Simulation summary

formula; symmetry; method; plasma frequency [eV]; rms electron group velocity at E_F [×10⁵ m/s]; λ × ρ_0 [×10⁻¹⁶ Ω m²]; lowest Drude plasma frequency [eV]; maximum plasma frequency [eV]; resistivity–mean free path product along the best axis [×10⁻¹⁶ Ω m²]
Y2Ti2Ge2C; I4/mmm; DFT (r2SCAN); 2.18; 3.05; 35.0; 2.12; 2.30; 33.3
La2CuGa3Al4; P-4m2; DFT (r2SCAN); 2.87; 5.02; 35.5; 2.01; 3.22; 29.3
Ba5Ni2; C2/c; DFT (r2SCAN); 1.38; 1.95; 56.0; 1.21; 1.46; 50.4
K4FeSe4; P42/nmc; r2SCAN+rVV10; 0.60; 1.07; 158; 0.45; 0.66; 135